Computed values

[Boltzmann equation in r²SCAN+rVV10] Ba₂ZrS₄ (P4₂/ncm, #138), temperature: 300: r2SCAN Boltzmann-equation mean phonon linewidth relative to frequency at room temperature = 8.51 %
[r²SCAN] CrCo₆Ga₅ (Cmmm, #65): ΔHf = -0.14 eV atom⁻¹